optB86b-vdW on r2SCAN geometries predicts that Ga on the Sc site in ScAl [Pm-3m, no. 221] (remark: not checked against measurements) has a solution energy (against bulk Ga and bulk Sc) of 1.06 eV.